HSE06 run on Tl2SiSe3 (space group P-1) finished: calculated widest gap in the density of states around EF = 2.240 eV, calculated ε(lowest unoccupied) − ε(highest occupied) = 2.240 eV; vs experiment: Tl2SiSe3 (phase not stated): band gap = 2.1 eV
LDA run on SrGeSe3 (001) (space group C2/m), 18.8 Å film finished: calculated bandgap = 1.1 eV
PBEsol run on Ga6Mg2Ba (space group Immm), potassium incorporated on the barium sublattice (KBa), 1 in 4 finished: electronic DOS in a window of about ±0.4 eV centered on the Fermi energy = 0.340 states/eV per atom
r2SCAN+rVV10 run on Al5Ni3PtCo (space group P4mm), mercury incorporated on the aluminum sublattice (HgAl) (site 5 of 5), 1 in 20 finished: energy of substitution = 2.2 eV